DFT results

adsorbate-free amorphous HfO2, MoO2Cl2 adsorbed on a full inhibitor layer of aniline (bound by aniline → C6H6N* + H*; 1.7 per nm²), less one molecule per cell,, lateral cell area: 1.19 nm²
functional: rev-vdW-DF2//r2SCAN+rVV10
remark: not checked against measurements; one patch of a glass that a learned potential made; the reference layer relaxed to a lower form
molecular E_ads, negative for exothermic adsorption: -1.71 eV

pristine TiN(100), reaction MoCl5 → MoCl4* + Cl* at a full inhibitor layer of isopropanol (bound by iPrOH → C3H7O* + ½ H2; 5.0 per nm²), 1.78 nm² surface unit cell, gas-phase pressure of 10 Pa
functional: transition-state theory on r2SCAN+rVV10
remark: not checked against measurements; a product has no bond to the surface, and might desorb; each molecule is taken to wait as the bound ion; from a constrained structure, not a true saddle; the adsorbed precursor is ionized, so this holds only at about one per cell; the product can fall back, so it assumes a further step that takes 1 s; with estimated vibrations
lg(r_net / s⁻¹) per site, competing pathways excluded, T = 250 °C: -0.1
lg(r_net / s⁻¹) per site, competing pathways excluded, T = 400 °C: -0.5
lg(r_net / s⁻¹) per site, competing pathways excluded, T = 550 °C: -1.4

bare W(110), reaction MoCl5 → MoCl4* + Cl* at a full inhibitor layer of phenol (bound by phenol → C6H5O* + ½ H2; 2.7 per nm²), 1.48 nm² cell, gas at 10 Pa
functional: transition-state theory on rev-vdW-DF2//r2SCAN+rVV10
remark: not checked against measurements; a higher saddle may lie on the way; the inhibitors move aside, over an unknown barrier; with estimated vibrations
common logarithm of the forward reaction rate coefficient (per second, from the adsorbed state) at 400 °C: 3.4

amorphous Al2O3 with 7.2 OH/nm² after Ru(chd)(CO)3 → Ru(chd)(CO)2* + CO, reaction Ru(chd)(CO)2* + H2 → Ru(chd)(CO)(H2)* + CO, lateral cell area: 1.11 nm²
functional: rev-vdW-DF2//r2SCAN+rVV10
remark: not checked against measurements; one patch of a glass that a learned potential made; the slab has a lower form
reaction energy from the separated reactants to the adsorbed products: 1.22 eV
ΔE, separated reactants → separated products: 1.43 eV
desorption energy of the gaseous by-product: 0.21 eV

pristine Ru(0001), reaction Ru(tmm)(CO)3 → C7H5O3Ru* + H* (by C-H scission; Ru(tmm)(CO)3 = tricarbonyl(trimethylenemethane)ruthenium) at a full inhibitor layer of 1,2-ethanedithiol (bound by ethanedithiol → C2H5S2* + ½ H2; 3.2 per nm²), lateral cell area: 1.57 nm²
functional: r2SCAN+rVV10
reacting C-H distance at the transition state: 1.62 angstrom
reacting H-Ru distance at the transition state: 1.93 angstrom
reacting C-Ru distance at the transition state: 2.03 angstrom

amorphous MoO3 with 4.1 OH per nm² (a model of molybdenum's native oxide), MoCl5 adsorbed on a full inhibitor layer of acetic acid (bound by AcOH + OH* → C2H3O2* + H2O; 4.1 per nm²), less one molecule per cell,, 1.46 nm² cell, gas at 10 Pa
functional: transition-state theory on HSE06-D3(BJ)//r2SCAN+rVV10
remark: not checked against measurements; a structure isn't fully relaxed; one patch of a glass that a learned potential made; the reference layer relaxed to a lower form; with estimated vibrations
log10 θ_mol,eq (fractional, non-reactive) at 400 °C: -7.9

pristine Mo(110), reaction [C8H17S]* + MoO2Cl2 → Cl* + [C8H17S]MoO2Cl at a full inhibitor layer of 1-octanethiol (bound by OctSH → C8H17S* + ½ H2; 5.9 per nm²), less one molecule per cell,, 1.54 nm² surface unit cell, gas-phase pressure of 10 Pa
functional: transition-state theory on rev-vdW-DF2//r2SCAN+rVV10
remark: not checked against measurements; from a constrained structure, not a true saddle; the reference layer relaxed to a lower form; the top may be a constrained point on the way into the layer; with estimated vibrations
common logarithm of the forward reaction rate coefficient (per second, from the adsorbed state) at 400 °C: 6.3

pristine Cu(100), reaction [C4H9S]* + Hf(NMe2)4 → NMe2* + [C4H9S]Hf(NMe2)3 (Hf(NMe2)4 = tetrakis(dimethylamido)hafnium) at a full inhibitor layer of butanethiol (bound by BuSH → C4H9S* + ½ H2; 5.9 per nm²), less one molecule per cell,, 1.01 nm² surface unit cell, gas-phase pressure of 10 Pa
functional: transition-state theory on optB88-vdW//r2SCAN+rVV10
remark: not checked against measurements; a surface atom is drawn up, over an unknown barrier; an inhibitor lifts off the surface, over an unknown barrier; from a constrained structure, not a true saddle; the final products' energy is unknown; the reference layer relaxed to a lower form; with estimated vibrations
lg(r_net / s⁻¹) per site, competing pathways excluded, T = 150 °C: -23.1
lg(r_net / s⁻¹) per site, competing pathways excluded, T = 250 °C: -19.7
lg(r_net / s⁻¹) per site, competing pathways excluded, T = 350 °C: -17.4

amorphous SiO2 with 4.1 OH per 100 Å² of surface, reaction O-H* + AlHMe2 → O-AlHMe* + CH4 (AlHMe2 = hydridodimethylaluminium), 1.45 nm² surface unit cell, gas-phase pressure of 10 Pa
functional: transition-state theory on HSE06-D3(BJ)//r2SCAN+rVV10
remark: r2SCAN+rVV10 missed its lab check on sticking probabilities; one patch of a glass that a learned potential made; the slab has a lower form
lg(r_net / s⁻¹) per site, competing pathways excluded, T = 150 °C: 4.5
lg(r_net / s⁻¹) per site, competing pathways excluded, T = 250 °C: 4.5
lg(r_net / s⁻¹) per site, competing pathways excluded, T = 350 °C: 4.4
lg(r_net / s⁻¹) per site, competing pathways excluded, T = 450 °C: 4.4

amorphous TiO2 with 4.1 OH per nm², carrying the product of O-H* + Mo(NtBu)2(NMe2)2 → O-Mo(NtBu)2(NMe2)* + HNMe2, H2 adsorbed, 1.46 nm² cell
functional: r2SCAN+rVV10
remark: not checked against measurements; one patch of a glass that a learned potential made; the precursor's own reaction is doubtful
molecular E_ads, negative for exothermic adsorption: -0.19 eV

pristine Rh(111), reaction Ru(EtCp)2 → C14H17Ru* + H* (by C-H scission; Ru(EtCp)2 = bis(ethylcyclopentadienyl)ruthenium) at a full inhibitor layer of (dimethylamino)trimethylsilane (bound by SiMe3(NMe2) → SiC5H14N* + ½ H2; 2.0 per nm²), 0.99 nm² surface unit cell, gas-phase pressure of 10 Pa
functional: transition-state theory on r2SCAN+rVV10
remark: not checked against measurements; crowded by its periodic images; r2SCAN+rVV10's magnetism here may be an artefact; with estimated vibrations
Arrhenius activation energy for reaction from the adsorbed state (250 °C): 0.87 eV
log10 of the pre-exponential factor for the reaction from the adsorbed state in s⁻¹ at 250 °C: 13.0
common logarithm of the forward reaction rate coefficient (per second, from the adsorbed state) at 250 °C: 4.7

β-phase Si3N4 (0001) facet with areal densities [Si-H] = 6.0 nm⁻² and [NH] = 6.0 nm⁻², reaction Ru(tmm)(CO)3 → Ru(tmm)(CO)2* + CO (Ru(tmm)(CO)3 = tricarbonyl(trimethylenemethane)ruthenium), 1.50 nm² surface unit cell, gas-phase pressure of 10 Pa
functional: transition-state theory on rev-vdW-DF2//r2SCAN+rVV10
remark: this method missed its lab check on sticking probabilities; from a constrained structure, not a true saddle; with estimated vibrations
Arrhenius activation energy for reaction from the adsorbed state (250 °C): 1.63 eV
common logarithm of the forward reaction rate coefficient (per second, from the adsorbed state) at 250 °C: -4.4
log10 γ (γ = reaction probability per collision) at 250 °C: -17.9

hydroxylated m-ZrO2(-111) with 4.5 bridging OH/nm², reaction O-H* + Zr(NMe2)4 → O-Zr(NMe2)3* + HNMe2 (Zr(NMe2)4 = tetrakis(dimethylamido)zirconium) at a full inhibitor layer of acetylacetone (enol) (bound by Hacac + OH* → C5H7O2* + H2O; 3.0 per nm²), 1.33 nm² surface unit cell, gas-phase pressure of 10 Pa
functional: transition-state theory on HSE06-D3(BJ)//r2SCAN+rVV10
remark: not checked against measurements; the inhibitors move aside, over an unknown barrier; with estimated vibrations
Arrhenius activation energy for reaction from the adsorbed state (250 °C): 2.81 eV
common logarithm of the forward reaction rate coefficient (per second, from the adsorbed state) at 250 °C: -20.2
log10 of the reverse rate constant in s⁻¹ at 250 °C: 13.0
log10 γ (γ = reaction probability per collision) at 250 °C: -33.5

amorphous RuO2 film on Ru(0001) bearing 3.8 OH/nm² (model of the native oxide on Ru), reaction MoCl5 → MoCl4* + Cl* at a full inhibitor layer of acetylacetone (enol) (bound by Hacac + OH* → C5H7O2* + H2O; 2.5 per nm²), 1.57 nm² surface unit cell, gas-phase pressure of 10 Pa
functional: transition-state theory on r2SCAN+rVV10
remark: not checked against measurements; one patch of a glass that a learned potential made; the product can fall back, so it assumes a further step that takes 1 s; with estimated vibrations
lg(r_net / s⁻¹) per site, competing pathways excluded, T = 250 °C: 3.8
lg(r_net / s⁻¹) per site, competing pathways excluded, T = 400 °C: 0.4
lg(r_net / s⁻¹) per site, competing pathways excluded, T = 550 °C: -2.3